{"compound": "hydroxylated (0001) face of hexagonal wurtzite ZnO with OH in bridging positions at 5.6 groups per nm²", "system": "tricarbonyl(2,3-dimethylbutadiene)ruthenium adsorbed, cell footprint 1.08 nm², gas pressure set to 10 Pa", "method": "transition-state theory on optB88-vdW//r²SCAN+rVV10", "remark": "not checked against measurements; a lower, reacted state exists; the polar slab has an unscreened field", "log10 of the equilibrium fractional coverage of the molecular (non-dissociated) precursor state at 250 °C, ignoring its reactions": -6.5}
{"compound": "non-crystalline SiO2 with 4.1 surface OH groups per square nanometer", "system": "reaction O-[C3H9Si]* + TiBr4 → O-TiBr3* + [C3H9Si]Br at a full inhibitor layer of (dimethylamino)trimethylsilane (bound by SiMe3(NMe2) + H* → SiC3H9* + C2H7N; 2.8 per nm²), less one molecule per cell,, cell footprint 1.45 nm², gas pressure set to 10 Pa", "method": "transition-state theory on ωB97M-V//r²SCAN+rVV10", "remark": "not checked against measurements; one patch of a glass that a learned potential made; the slab has a lower form; with estimated vibrations", "log10 of the rate constant from the adsorbed state in s⁻¹ at 400 °C": 0.2}
{"compound": "Si(100)-(2×1) with one Si–NH2 and one Si–H per dimer and all Si–NH2 sites along the same edge of the row", "system": "MoO2Cl2 adsorbed on a full inhibitor layer of butanethiol (bound by BuSH + NH2* → C4H9S* + NH3; 3.4 per nm²), less one molecule per cell,, 1.18 nm² of surface per supercell", "method": "r²SCAN+rVV10", "shortest distance from the molecule's Cl to the surface's H [Å]": 2.42, "shortest distance from the molecule's Mo to the surface's N [Å]": 2.31, "vertical distance of the precursor's Mo above the undisturbed layer's highest heavy atom [Å]": -1.8}
{"compound": "bare TiN(100) slab", "system": "reaction Mo(CO)6 → Mo(CO)5* + CO* at a full inhibitor layer of trimethoxy(propyl)silane (bound by Si(nPr)(OMe)3 → SiC5H13O2* + CH3O*; 1.7 per nm²), cell footprint 1.78 nm², gas pressure set to 10 Pa", "method": "transition-state theory on optB88-vdW//r²SCAN+rVV10", "remark": "not checked against measurements; an unconfirmed saddle; with estimated vibrations", "log10 of the rate constant from the adsorbed state in s⁻¹ at 250 °C": 4.8}
{"compound": "amorphous Al2O3 with 7.2 OH per nm²", "system": "MoCl5 adsorbed on a full inhibitor layer of trimethoxy(phenyl)silane (bound by SiPh(OMe)3 + H* → SiC8H11O2* + CH4O; 1.8 per nm²), less one molecule per cell,, 1.11 nm² cell", "method": "transition-state theory on optB88-vdW//r²SCAN+rVV10", "remark": "not checked against measurements; one patch of a glass that a learned potential made; the slab has a lower form; with estimated vibrations", "Arrhenius Ea for molecular desorption at 400 °C [eV]": 1.71, "common logarithm of k_des in s⁻¹ for the molecularly adsorbed species leaving intact at 250 °C": 1.7, "common logarithm of k_des in s⁻¹ for the molecularly adsorbed species leaving intact at 400 °C": 5.4, "common logarithm of k_des in s⁻¹ for the molecularly adsorbed species leaving intact at 550 °C": 7.7}
{"compound": "clean tungsten (110) surface", "system": "HfCl4 adsorbed on a full inhibitor layer of phenol (bound by phenol → C6H5O* + ½ H2; 2.7 per nm²), less one molecule per cell,, 1.48 nm² of surface per supercell", "method": "rev-vdW-DF2//r²SCAN+rVV10", "remark": "not checked against measurements", "molecular adsorption energy (negative if bound) [eV]": -2.30}
{"compound": "hydroxylated monoclinic ZrO2(-111), with 4.5 bridging OH per nm², carrying the product of O-H* + Mo(NMe2)4 → O-Mo(NMe2)3* + HNMe2", "system": "H2 adsorbed, cell footprint 1.33 nm², gas pressure set to 10 Pa", "method": "transition-state theory on r²SCAN+rVV10", "remark": "not checked against measurements; a bond of the adsorbed molecule is much longer than in the gas; includes a rearrangement of the surface; the precursor's own reaction is doubtful", "log10 of the equilibrium fractional coverage of the molecular (non-dissociated) precursor state at 250 °C, ignoring its reactions": -9.4}
{"compound": "clean copper (111) surface", "system": "reaction Ru(EtCp)2 → Ru(EtCp)* + EtCp* (Ru(EtCp)2 = bis(ethylcyclopentadienyl)ruthenium) at a full inhibitor layer of 1,3-diisopropylimidazol-2-ylidene (bound by IiPr → IiPr*; 1.3 per nm²), less one molecule per cell,, cell footprint 1.48 nm², gas pressure set to 10 Pa", "method": "transition-state theory on optB88-vdW//r²SCAN+rVV10", "remark": "not checked against measurements; with estimated vibrations", "log10(net TOF / s⁻¹) at 150 °C, without competing reactions": -11.6, "log10(net TOF / s⁻¹) at 250 °C, without competing reactions": -8.8, "log10(net TOF / s⁻¹) at 350 °C, without competing reactions": -8.8}
{"compound": "non-crystalline HfO2 with 6.7 surface OH groups per square nanometer", "system": "reaction O-H* + HfCl4 → O-HfCl3* + HCl at a full inhibitor layer of butyl(dimethylamino)dimethylsilane (bound by SiMe2(nBu)(NMe2) + H* → SiC6H15* + C2H7N; 2.5 per nm²), less one molecule per cell,, cell footprint 1.19 nm², gas pressure set to 10 Pa", "method": "transition-state theory on HSE06-D3(BJ)//r²SCAN+rVV10", "remark": "not checked against measurements; one patch of a glass that a learned potential made; with estimated vibrations", "activation energy of the reaction from the adsorbed state, from the local Arrhenius slope at 250 °C [eV]": 1.07, "log10 of the rate constant from the adsorbed state in s⁻¹ at 250 °C": 2.8, "log10 kr (reverse reaction, kr in s⁻¹) at 250 °C": 10.6, "log10 of the reactive sticking coefficient at 250 °C": 0.0}
{"compound": "bare CoSi2(111), ending in a Si-Co-Si trilayer", "system": "HfCl4 adsorbed on a full inhibitor layer of butanethiol (bound by BuSH → C4H9S* + H*; 3.6 per nm²), less one molecule per cell,, 1.10 nm² cell, gas at 10 Pa", "method": "transition-state theory on r²SCAN+rVV10", "remark": "not checked against measurements; with estimated vibrations", "log10 of the equilibrium fractional coverage of the molecular (non-dissociated) precursor state at 250 °C, ignoring its reactions": -7.2}
{"compound": "OH-terminated a-MoO3 (4.1 OH/nm²) as a model for molybdenum native oxide", "system": "HfCl4 adsorbed on a full inhibitor layer of bis(dimethylamino)dimethylsilane (bound by SiMe2(NMe2)2 + H* → SiC4H12N* + C2H7N; 2.0 per nm²), 1.46 nm² of surface per supercell", "method": "transition-state theory on HSE06-D3(BJ)//r²SCAN+rVV10", "remark": "not checked against measurements; one patch of a glass that a learned potential made; with estimated vibrations", "Arrhenius Ea for molecular desorption at 250 °C [eV]": 0.92, "common logarithm of k_des in s⁻¹ for the molecularly adsorbed species leaving intact at 150 °C": 6.8, "common logarithm of k_des in s⁻¹ for the molecularly adsorbed species leaving intact at 250 °C": 9.0, "common logarithm of k_des in s⁻¹ for the molecularly adsorbed species leaving intact at 350 °C": 10.4}
{"compound": "clean ruthenium (0001) surface", "system": "reaction Ru(acac)3 → Ru(acac)2* + acac* (Ru(acac)3 = tris(acetylacetonato)ruthenium) at a full inhibitor layer of bis(dimethylamino)dimethylsilane (bound by SiMe2(NMe2)2 → SiC6H17N2* + ½ H2; 1.9 per nm²), cell footprint 1.57 nm², gas pressure set to 10 Pa", "method": "transition-state theory on optB88-vdW//r²SCAN+rVV10", "remark": "not checked against measurements; a structure isn't fully relaxed; a surface atom is drawn up, over an unknown barrier; from a constrained structure, not a true saddle; with estimated vibrations", "log10 of the rate constant from the adsorbed state in s⁻¹ at 250 °C": -42.5}
{"compound": "hydrogen-passivated Si0.5Ge0.5(100)-(2×1) surface with a single H on every dimer atom", "system": "reaction Si-H* + Hf(NEtMe)4 → Si-Hf(NEtMe)3* + HNEtMe (Hf(NEtMe)4 = tetrakis(ethylmethylamido)hafnium), cell footprint 1.22 nm², gas pressure set to 10 Pa", "method": "transition-state theory on optB88-vdW//r²SCAN+rVV10", "remark": "r2SCAN+rVV10 missed its lab check on sticking probabilities; crowded by its periodic images; one random arrangement of the alloy; with estimated vibrations", "log10 of the rate constant from the adsorbed state in s⁻¹ at 250 °C": 6.4}
{"compound": "clean platinum (111) surface", "system": "reaction C2H3O2* + H2 → AcOH + H* at a full inhibitor layer of acetic acid (bound by AcOH → C2H3O2* + ½ H2; 7.2 per nm²), cell footprint 1.67 nm², gas pressure set to 10 Pa", "method": "transition-state theory on optB88-vdW//r²SCAN+rVV10", "remark": "r2SCAN+rVV10 missed its lab check on layers' densities and losses; a bond of the adsorbed molecule is much longer than in the gas", "log10(net TOF / s⁻¹) at 150 °C, without competing reactions": -0.9, "log10(net TOF / s⁻¹) at 250 °C, without competing reactions": -0.2, "log10(net TOF / s⁻¹) at 350 °C, without competing reactions": 0.3, "log10(net TOF / s⁻¹) at 450 °C, without competing reactions": 0.7}
{"compound": "amorphous Si3N4 with 4.3 NH2 and 4.3 NH per nm²", "system": "reaction [C6H5O]* + HfCl4 → Cl* + [C6H5O]HfCl3 at a full inhibitor layer of phenol (bound by phenol → C6H5O* + H*; 1.7 per nm²), 1.16 nm² cell", "method": "r²SCAN+rVV10", "remark": "one patch of a glass that a learned potential made; the slab has a lower form", "Bader partial charge on the reacting Si atom in the transition-state structure [e]": 3.07, "Bader partial charge on the reacting O atom in the transition-state structure [e]": -1.30, "Bader partial charge on the reacting Hf atom in the transition-state structure [e]": 2.51, "Bader partial charge on the reacting Cl atom in the transition-state structure [e]": -0.71}
{"compound": "native cobalt oxide, modelled as wurtzite CoO(0001) with 5.7 bridging OH/nm²", "system": "reaction SiMe2(NMe2)2 → SiMe2(NMe2)* + NMe2* (SiMe2(NMe2)2 = bis(dimethylamino)dimethylsilane), cell footprint 1.40 nm², gas pressure set to 10 Pa", "method": "transition-state theory on optB88-vdW//r²SCAN+rVV10", "remark": "r2SCAN+rVV10 missed its lab check on sticking probabilities; includes a rearrangement of the surface; this method nearly closes the oxide's gap", "activation energy of the reaction from the adsorbed state, from the local Arrhenius slope at 250 °C [eV]": 0.68, "log10 of the rate constant from the adsorbed state in s⁻¹ at 250 °C": 8.3, "log10 of forward reaction events per site per second at 250 °C, disregarding the reverse reaction": -1.1}
{"compound": "Mo(110), with half a layer of O in threefold hollows (2×1) versus amorphous Si3N4 with 4.3 NH2 and 4.3 NH per nm²", "system": "initial uptake of MoF6 with no inhibitor, precursor pressure at the surface 10 Pa", "method": "transition-state theory on optB88-vdW//r²SCAN+rVV10 (no better than guessing on published processes)", "remark": "r2SCAN+rVV10 missed its lab check on sticking probabilities; first steps on ideal surfaces, not a film's selectivity; one patch of a glass that a learned potential made; the slab has a lower form; this approach missed its lab check on selectivity; uptake on O-covered Mo may be too high", "log10(rate on O-covered Mo / rate on Si3N4) at 250 °C": 0.5}
{"compound": "Ge(100)-(2×1), with one H on each dimer atom", "system": "RuO4 adsorbed, 1.28 nm² cell", "method": "transition-state theory on rev-vdW-DF2//r²SCAN+rVV10", "remark": "not checked against measurements; an electron probably moves on adsorption", "Arrhenius Ea for molecular desorption at 250 °C [eV]": 0.40, "common logarithm of k_des in s⁻¹ for the molecularly adsorbed species leaving intact at 150 °C": 10.4, "common logarithm of k_des in s⁻¹ for the molecularly adsorbed species leaving intact at 250 °C": 11.4, "common logarithm of k_des in s⁻¹ for the molecularly adsorbed species leaving intact at 350 °C": 12.0, "common logarithm of k_des in s⁻¹ for the molecularly adsorbed species leaving intact at 450 °C": 12.4}
{"compound": "bare c-TaN(100) (distorted)", "system": "reaction MoO2Cl2 → MoO2Cl* + Cl* at a full inhibitor layer of bis(dimethylamino)dimethylsilane (bound by SiMe2(NMe2)2 → SiC4H12N* + C2H6N*; 1.3 per nm²), cell footprint 1.54 nm², gas pressure set to 10 Pa", "method": "transition-state theory on rev-vdW-DF2//r²SCAN+rVV10", "remark": "not checked against measurements; from a constrained structure, not a true saddle; its electronic state is in doubt; the ideal slab's distortion is peculiar to this cell; with estimated vibrations", "log10(net TOF / s⁻¹) at 250 °C, without competing reactions": 4.2, "log10(net TOF / s⁻¹) at 400 °C, without competing reactions": 4.2, "log10(net TOF / s⁻¹) at 550 °C, without competing reactions": 4.1}
{"compound": "OH-terminated disordered RuO2 layer on Ru(0001) at 3.8 OH/nm², modelling native ruthenium oxide", "system": "inhibitor layer of pyridine (bound by pyridine → pyridine*), surface cell area 1.57 nm², 0.6 molecules nm⁻²", "method": "transition-state theory on r²SCAN+rVV10", "remark": "this method missed its lab check on layers' densities and losses; one patch of a glass that a learned potential made", "common logarithm of k_des in s⁻¹ for the molecularly adsorbed species leaving intact at 150 °C": -1.2, "common logarithm of k_des in s⁻¹ for the molecularly adsorbed species leaving intact at 250 °C": 2.4, "common logarithm of k_des in s⁻¹ for the molecularly adsorbed species leaving intact at 350 °C": 4.8, "common logarithm of k_des in s⁻¹ for the molecularly adsorbed species leaving intact at 450 °C": 6.5}
{"compound": "amorphous WO3 with 4.1 OH per nm² (a model of tungsten's native oxide)", "system": "reaction O-H* + HfCl4 → O-HfCl3* + HCl at a full inhibitor layer of butylphosphonic acid (bound by BuPO3H2 + OH* → PC4H10O3* + H2O; 1.4 per nm²), less one molecule per cell,, 1.46 nm² cell, gas at 10 Pa", "method": "transition-state theory on optB88-vdW//r²SCAN+rVV10", "remark": "not checked against measurements; one patch of a glass that a learned potential made; with estimated vibrations", "log10(net TOF / s⁻¹) at 150 °C, without competing reactions": 4.2, "log10(net TOF / s⁻¹) at 250 °C, without competing reactions": 4.1, "log10(net TOF / s⁻¹) at 350 °C, without competing reactions": 4.0}
{"compound": "clean molybdenum (110) surface", "system": "reaction MoF6 → MoF5* + F* at a full inhibitor layer of butanal (bound by butanal → C4H7O* + ½ H2; 5.9 per nm²), 1.54 nm² of surface per supercell", "method": "optB88-vdW//r²SCAN+rVV10", "remark": "not checked against measurements; from a constrained structure, not a true saddle; the inhibitors move aside, over an unknown barrier; the top may be a constrained point on the way into the layer", "TS energy relative to separated reactants [eV]": -0.24, "ETS(inhibited) − ETS(uninhibited), each at its best site [eV]": 2.50}
{"compound": "bare Mo(110) surface against a GaN(0001) surface with mixed OH/H2O termination, three OH for every H2O on the top Ga atoms", "system": "initial uptake of MoO2Cl2 with no inhibitor, precursor pressure at the surface 10 Pa", "method": "transition-state theory on rev-vdW-DF2//r²SCAN+rVV10 (no better than guessing on published processes)", "remark": "this method missed its lab check on sticking probabilities; first steps on ideal surfaces, not a film's selectivity; the limits are for a further step that takes 1 s or no time; the slab has a lower form; this approach missed its lab check on selectivity; uptake on GaN may be too low; uptake on Mo(110) may be too high", "lower limit of log_10[R_uptake(Mo(110))/R_uptake(GaN)] at 250 °C": 2.3, "lower limit of log_10[R_uptake(Mo(110))/R_uptake(GaN)] at 400 °C": 3.3, "lower limit of log_10[R_uptake(Mo(110))/R_uptake(GaN)] at 550 °C": 3.9, "upper limit of the log10 uptake-rate ratio Mo(110)/GaN at 250 °C": 5.2, "upper limit of the log10 uptake-rate ratio Mo(110)/GaN at 400 °C": 5.6, "upper limit of the log10 uptake-rate ratio Mo(110)/GaN at 550 °C": 5.8}